Calculated properties

dissociation of adsorbed IrO(hfac) into adsorbed Ir(hfac) and adsorbed O on Ir(100), hfac: hexafluoroacetylacetonate by RPBE//rev-vdW-DF2 (remark: the barrier may be far too high, as the path may not begin at the reactant's lowest pose) => energy barrier for the surface reaction from the adsorbed initial state 0.84 eV
4H-SiC, C–Sc defect pair ($\mathrm{C_{i}}$–$\mathrm{Sc_{Si}}$), in its lowest form at each charge by DD-r2SCAN (remark: not checked against measurements) => defect relaxation volume for q = 0 19.6 Å3, slope of the defect formation energy versus biaxial strain in the (001) plane (tensile positive) for charge state 0 -737 meV/%, lowest slope of formation energy vs. tensile strain among defect orientations, uniaxial stress along [100], charge 0 -343 meV/%, strain derivative of the defect formation energy for uniaxial stress along [100] (tensile strain positive), charge state 0, maximum over defect orientations -196 meV/%
1T-HfS$_{2}$ (space group P$\bar{3}$m1), interstitial Ru ($\mathrm{Ru_{i}}$) by r2SCAN+rVV10 with HSE06 band edges (remark: a lower state may be missing; a charge may not be stable) => lowest stable defect charge state -2 e
second intermediate in the aqueous cleavage of the Si-O bond of Si(NH2)2(OH)-OSiH3 (a cluster model of silicon oxynitride) by F⁻ with NH4⁺, 3 further explicit waters, etchant at 1 mol/L, its parts already together, associative path; at this point: adduct by B3LYP-D4/C-PCM => Si–O distance to the leaving group 1.656 Å
ordered Hf$_{0.5}$Zr$_{0.5}$O$_{2}$ (space group Pc), Ga–Ga defect pair ($\mathrm{Ga_{Hf}}$–$\mathrm{Ga_{Hf}}$), polar orthorhombic phase, Hf and Zr in alternate (001) planes, charge -2, atom: O with 1 Ga at 1.92 Å and 2 Zr at 2.02 to 2.16 Å, 1.9 Å from the defect by r2SCAN ΔSCF (remark: such values missed their lab check) => oxygen 1s core-electron binding energy minus its value at the same site in the defect-free lattice -1.02 eV, O 1s core-level shift with respect to the site-averaged pristine bulk value -0.79 eV, initial-state O 1s binding-energy shift with respect to the corresponding site in the pristine crystal -0.92 eV, core-hole screening component of the oxygen 1s XPS chemical shift vs. the same crystallographic site in the defect-free crystal -0.10 eV
gaseous Se(NEt2), name: (diethylamido)selenium by ωB97M-V//ωB97X-D3(BJ) (remark: not checked against measurements) => adiabatic electron affinity 1.47 eV
a-InGaZnO (In:Ga:Zn = 1:2:1), H atom (of a hydroxyl; nearest O at 0.970 and 2.19 Å; its O has Ga at 1.93 Å (which has 5 O), Ga at 1.94 Å (4 O)) at interstitial H (charge +1; as a hydroxyl; nearest metals Ga at 2.5 Å, Ga at 2.5 Å, Zn at 2.9 Å, In at 3.0 Å and In at 3.9 Å) by HSE06 on r2SCAN geometries (remark: such values missed their lab check, which had only other elements; a learned potential made the glass) => quadrupolar coupling C_Q(²H) 0.284 MHz, asymmetry parameter η of the electric field gradient tensor 0.09
a-HfO$_{2}$/a-InGa$_{3}$Zn$_{2}$O$_{8}$ stack, added Sn atom (bonded to 6 O at 1.92 to 2.28 Å; 2.3 Å into the amorphous InGa3Zn2O8 from the interface) at Sn on Ga's site with added H (charge +2; 2.3 Å into the amorphous InGa3Zn2O8 from the interface) in a stack by HSE06 (remark: one small model of the interface; includes a wider rearrangement of the stack; atoms move off their sites) => ground-state Sn partial charge from intrinsic atomic orbitals 1.75 e
oxygen vacancy (V_O) close to the interface between amorphous La$_{2}$O$_{3}$ and amorphous SiO$_{2}$, 3.1 Å into the amorphous La2O3 from interface 1, at a site bonded to 4 La, Fermi level at the VBM of amorphous La2O3, against O2 molecules by HSE06 (remark: one site in one model; a charge may be bound only by the small cell; not checked against measurements) => formation energy, charge state -1 10.26 eV
GaP (space group F-43m), Ga vacancy at the Ga core of the Lomer edge dislocation, Burgers vector 1/2⟨110⟩, line along ⟨110⟩, glide plane (001), core structure: 5/7 ring, one defect per 15.4 Å of line by r2SCAN (remark: this method missed its lab check in Si; may be much too strong, as the cell's other dislocations add to the shear; includes the potential of a charged line, which depends on the cell; the crystal between the cell's cores is strongly sheared; a neighbour fills the vacancy at the core or in the bulk) => E$_{b}$ to the dislocation (E$_{b}$ > 0 attractive), E$_{F}$ at midgap, q$_{core}$ = +1, q$_{bulk}$ = -2 2.23 eV, binding energy to the dislocation in charge state +1 (positive = attractive) 3.04 eV, binding energy to the dislocation in charge state -1 (positive = attractive) 0.97 eV, binding energy to the dislocation in charge state -2 (positive = attractive) 0.78 eV, binding energy to the dislocation in charge state -3 (positive = attractive) 0.49 eV
the aqueous cleavage of the Si-O bond of Si(OSiH3)(OH)2-OSiH3 (a cluster model of SiO2) by water, 6 further explicit waters, in pure water, associative path by B3LYP-D4/C-PCM (remark: this method missed its lab check) => free energy rise between the two structures that determine the ωB97M-V barrier (25 °C) 80.1 kJ/mol
Mg2 cluster adsorbed on clean GaN(10$\bar{1}$0), lowest form found, unreacted with the surface by HSE06+D3(BJ)//r2SCAN+rVV10 (remark: the same calculation in r2SCAN+rVV10 missed its lab check; the intact adatom is only metastable) => average adatom–adatom binding energy per atom of the cluster, isolated-adatom reference (positive = attractive) -0.04 eV, E_(N−1) + E$_{1}$ − E$_{N}$ (adsorbed clusters and isolated adatom) -0.08 eV
cubic Y$_{2}$O$_{3}$, F–Ca defect pair ($\mathrm{F_{O}}$–$\mathrm{Ca_{Y}}$), charge -1, spin 1/2, on the Y site with 6 O at a mean 2.28 Å, about C1 symmetry, nucleus: Y with 6 O at 2.24 to 2.38 Å, 3.82 Å from the atom with the most spin by DD-PBE0 on HSE06 geometries => Voronoi atomic spin population ρ 0.137 electrons
polar orthorhombic (Pca21) HfO$_{2}$ with Gd on 12.5% of the cation sites and compensating vacancies on 3.12% of the O sites, clamped to the polar phase's (111) plane at 0% biaxial strain, in its own lowest orientation, one quasi-random Hf28Gd4O62 cell by r2SCAN+rVV10 => Gd effective coordination number 6.8, average bond length l$_{av}$ of Gd 2.319 Å, Hf effective coordination number 6.5, average bond length l$_{av}$ of Hf 2.126 Å, O effective coordination number 3.3, average bond length l$_{av}$ of O 2.139 Å
F-Si(110) surface with each top Si atom singly terminated, etch step (*Si)SiF3 + H2O(g) → *SiH + SiF3(OH)(g) (H2O breaking the last Si-Si back bond; once the site has reacted with 2 F2), 1.25 nm² cell by HSE06-D3(BJ)//r2SCAN+rVV10 (remark: r2SCAN+rVV10 missed its lab check on barriers) => forward barrier from the adsorbed state 0.86 eV, ΔE$_{TS}$ vs. isolated reactants 0.67 eV
fluorinated beta-Ga$_{2}$O$_{3}$(010), 11.6 F/nm², ligand transfer F* + SiCl(CH3)3 → Cl* + SiF(CH3)3, which hands Cl to a top Ga atom (originally bonded to 3 F and 2 O), 1.37 nm² cell by RPBE//r2SCAN+rVV10 (remark: r2SCAN+rVV10 missed its lab check on barriers; a more strongly bound state lies off this path; the surface is metastable, as it has a lower form) => overall barrier including desorption (largest rise from any state to a later one) 0.86 eV
monoclinic HfO2(001) between Ti3AlC(001) electrodes, O atom (bonded to 1 Al at 1.82 Å and 2 Hf at 2.06 to 2.10 Å; bonded to the added Al; 1.8 Å into the monoclinic HfO2(001) from the electrode's outer plane) at Al on Ti's site (in the electrode's outer plane) in a stack by r2SCAN ΔSCF (remark: atoms' shifts narrowly missed their lab check; one small model of the interface; the stack's own moments are left out) => O 1s chemical shift relative to the same atom in the absence of the defect 0.07 eV
SiHI$_{2}$(ads) on Si-terminated t-WSi$_{2}$(112) (O precoverage = 12.9 nm⁻²), 1.24 nm² cell by r2SCAN+rVV10//rev-vdW-DF2 (remark: the same calculation in rev-vdW-DF2 missed its lab check on clean surfaces; the surface itself rearranges; an adsorbed state may be short-lived; may include a further rebuilding of the surface) => change in adsorption energy relative to the clean surface (positive = weaker binding) 0.81 eV
gaseous BCl2(NiPr2), name: dichloro(diisopropylamino)borane by ωB97M-V//ωB97X-D3(BJ) (remark: not checked against measurements; the ion is at best metastable) => vertical detachment energy of the anion 1.33 eV
hydroxylated h-La$_{2}$O$_{3}$(0001) with 10.0 OH nm⁻², surface O atom (bonded to H and 2 La; 0.2 Å above the adsorbate-free surface's top heavy atom) beside reacted F2 (split into 2 × F (on La)), coverage 0.83 per nm² by PBEsol ΔSCF on r2SCAN+rVV10 geometries (remark: its lab check passed, but had no case like this; one of several forms of this termination; the surface is metastable, as it has a lower form; the substrate's O line converged slowly; other products may be lower; a little less sure, as it converged slowly) => XPS chemical shift of O 1s from the substrate component 1.97 eV
amorphous oxide of In and Ga in the atomic ratio 1:2, O atom (bonded to 1 In and 2 Ga at 1.87 to 2.16 Å), defect-free, quenched sample 8 by r2SCAN (remark: such values missed their lab check; a learned potential made the glass) => nuclear quadrupole coupling constant C_Q of ¹⁷O 4.87 MHz, asymmetry parameter η of the electric field gradient tensor 0.42
near-interface V_Ga, fully strained (pseudomorphic) Al$_{0.5}$Ga$_{0.5}$N on GaN(0001), 1.0 Å into the Al0.5Ga0.5N from interface 2, the N face, (000-1), of GaN against Al0.5Ga0.5N, at a site bonded to 4 N by TASK (remark: one site in one model; a metastable level in HSE06; the defect moves or rebonds away from this site; the same calculation in HSE06 missed its lab check) => thermodynamic charge transition level ε(+3/+2) referenced to the GaN valence band maximum 0.40 eV
ZnO:Re (P63mc, [Re] = 1.2×10²¹ cm⁻³, 2.78% of Zn sites), periodic array of neutral dopants, at the undoped r2SCAN lattice, site symmetry 1, no spin-orbit coupling by HSE06 on r2SCAN geometries (remark: not checked against measurements; another form is close in energy, and other methods may prefer it) => mean energy of the lowest Re d resonance in the minority spin channel of the conduction band relative to the VBM 4.59 eV, E$_{min}$(Re d, minority spin, CB) − E$_{VBM}$ 4.02 eV, upper band edge of the lowest minority-channel Re d state in the conduction band relative to the VBM 5.01 eV, filling of the lowest minority-spin Re d level in the conduction band 0.0 %, localisation on the Re atom of the lowest minority-spin Re d band in the conduction band 57 %
iridium silicide (IrSi) (space group Pnma), MnP-type structure, axes b < a < c by r2SCAN => Bader net atomic charge on Si with 6 Ir and 2 Si nearest neighbours 1.32 e, Bader net atomic charge on Ir with 6 Si and 2 Ir nearest neighbours -1.32 e